{"compound": "GeSc2STe3", "system": "two-dimensional structure", "method": "PBE", "remark": "doubtful", "ionisation energy [eV]": 5.0}
{"compound": "GaInMn4O7", "space_group": "P63/mmc, no. 194", "method": "PBE+U", "magnetization M [μB/atom]": 0.0}
{"compound": "MnCaSe2", "space_group": "I41/amd, no. 141", "method": "PBE", "cell volume per atom [Å³ per atom]": 23}
{"compound": "MgCdTe2", "space_group": "P3m1, no. 156", "method": "LDA", "cell volume per atom [Å³ per atom]": 32}
{"compound": "AlInO3", "space_group": "P63/mmc, no. 194", "system": "ε_[0001] = -0.5%, uniaxial", "method": "PBEsol", "cell volume per atom [Å³ per atom]": 11}
{"compound": "PtTe2", "space_group": "P-3m1, no. 164", "method": "vdW-DF-C09", "second-order elastic constant C13 [GPa]": 43.74, "second-order elastic constant C33 [GPa]": 55.08, "second-order elastic constant C44 [GPa]": 30.29, "ν (Hill average)": 0.289}
{"compound": "Li3LaPBi", "space_group": "P3m1, no. 156", "method": "PBE", "remark": "without LO-TO splitting", "highest Γ-point phonon frequency [1/cm]": 405}
{"compound": "AlBN2", "space_group": "Pmma, no. 51", "method": "PBEsol", "remark": "doubtful: it includes the strain energy of another functional's geometry", "formation enthalpy [eV per atom]": -0.9}
{"compound": "FePdCo2", "space_group": "I4/mmm", "system": "+2.4% biaxial strain in the (001) plane, other dimensions held", "method": "EAM (force field)", "strain energy [meV per atom]": 15.19, "avg. in-plane stress (+ = tension) [GPa]": 7.922}
{"compound": "NiPtIr2Ge4", "space_group": "Pm, no. 6", "method": "SevenNet-0 (machine-learned potential)", "remark": "without LO-TO splitting", "highest Γ-point phonon frequency [1/cm]": 218}
{"compound": "D022 Al3Nb", "system": "ε_[001] = +1.2%, uniaxial", "method": "SevenNet-0 (machine-learned potential)", "wavenumber of the lowest-lying optical phonon at the Brillouin zone centre (negative if imaginary) [1/cm]": 120.9}
{"compound": "SnSi5C6", "space_group": "C2, no. 5", "method": "PBEsol", "cell volume per atom [Å³ per atom]": 11}